DFT results

Q: What does isotropic Eliashberg theory in r²SCAN give for ZrIn3 (I4/mmm)?
A: The isotropic Migdal–Eliashberg critical temperature is 0.0 K.

Task: estimate the isotropic Eliashberg theory in PBEsol result for tetragonal dizirconium silicide (I4/mcm).
Answer: isotropic Migdal–Eliashberg critical temperature 0.0 K

Task: estimate the isotropic Eliashberg theory in r²SCAN result for BaCa6Mg6 (Immm).
Answer: isotropic Migdal–Eliashberg critical temperature 0.0 K

Task: estimate the isotropic Eliashberg theory in r²SCAN result for orthorhombic TcTiB2 (Pnma).
Answer: isotropic Migdal–Eliashberg critical temperature 1.8 K